DFT results

r2SCAN+rVV10 with HSE06 band edges run on monoclinic Ge3F8 in #14, oxygen atom occupying a fluorine lattice site, Wyck. 4e, frac. coords [0.02, 0.56, 0.36] finished: unpaired electrons (charge +1) = 0.00, unpaired electrons (charge 0) = 1, unpaired electrons (charge -1) = 0.00
r2SCAN with HSE06 band edges run on Cu2ZnSiS4 in Pc, P on Si's site finished: unpaired electrons (charge +1) = 0.00, unpaired electrons (charge 0) = 1, unpaired electrons (charge -1) = 0.00, unpaired electrons (charge -2) = 1
r2SCAN with HSE06 band edges run on SrGeO3 in P-1, interstitial Sr (remark: further charges may be stable) finished: unpaired electrons (charge +2) = 0.00, unpaired electrons (charge +1) = 1
r2SCAN with HSE06 band edges run on columbite-type MgV2O6 in Pbcn, Cl on O's site, site 8d at 0.1 0.4 0.05 (remark: further charges may be stable) finished: unpaired electrons (charge +1) = 0.00, unpaired electrons (charge 0) = 1
r2SCAN with HSE06 band edges run on monoclinic BaSn2O3 in #15, indium atom occupying a tin lattice site finished: unpaired electrons (charge 0) = 1, unpaired electrons (charge -1) = 0.00
r2SCAN with HSE06 band edges run on orthorhombic KSc2F7 in #65, interstitial scandium (remark: further charges may be stable) finished: unpaired electrons (charge +3) = 0.00, unpaired electrons (charge +2) = 1, unpaired electrons (charge +1) = 0.00
r2SCAN with HSE06 band edges run on orthorhombic Ba5Si2N6 in #19, interstitial barium finished: unpaired electrons (charge +2) = 0.00, unpaired electrons (charge +1) = 1, unpaired electrons (charge 0) = 0.00
r2SCAN with HSE06 band edges run on trigonal In2TeO6 in #150, fluorine atom occupying an oxygen lattice site, 6g site at (0.13, 0.59, 0.27) (remark: further charges may be stable) finished: unpaired electrons (charge +1) = 0.00, unpaired electrons (charge 0) = 1
r2SCAN with HSE06 band edges run on Sr3SbBO3 in P63/mmc, Sr vacancy, site 2b at 0 0 0.25 (remark: further charges may be stable) finished: unpaired electrons (charge -1) = 1, unpaired electrons (charge -2) = 0.00
r2SCAN with HSE06 band edges run on monoclinic Cu2ZnSiSe2S2 in #5, sulfur vacancy (remark: further charges may be stable) finished: unpaired electrons (charge 0) = 0.00, unpaired electrons (charge -1) = 1, unpaired electrons (charge -2) = 0.00
r2SCAN with HSE06 band edges run on tetragonal Mg4CdS5 in #119, antisite sulfur on the cadmium sublattice finished: unpaired electrons (charge +2) = 0.00, unpaired electrons (charge +1) = 1, unpaired electrons (charge 0) = 0.00, unpaired electrons (charge -1) = 1, unpaired electrons (charge -2) = 0.00
r2SCAN with HSE06 band edges run on orthorhombic Mg2(SeO3)F2 in #62, interstitial magnesium (remark: further charges may be stable) finished: unpaired electrons (charge +2) = 0.00, unpaired electrons (charge +1) = 1, unpaired electrons (charge 0) = 0.00